Simulation summary

## deposition of Mo(s) from MoBr₄(g) and 3/2 H₂(g), releasing 1/2 Br₂(g) and 3 HBr(g)
CCSD(T) with measured sublimation enthalpies results
298 K reaction enthalpy: 0.40 eV

## clean α-MoO₃(010), ligand transfer O* + CH3COCl → O-CO(CH3)* + Cl*, which hands Cl to a top Mo atom (originally bonded to 6 O), A = 1.29 nm² per surface cell
HSE06-D3(BJ)//r2SCAN+rVV10 results
remark: not checked against measurements; the slab may be too thin
activation barrier relative to the adsorbed state: 1.49 eV
transition-state energy relative to the separated reactants: 1.14 eV
backward reaction barrier: 0.65 eV
overall barrier height, max(E_j − E_i) for state j after state i: 1.49 eV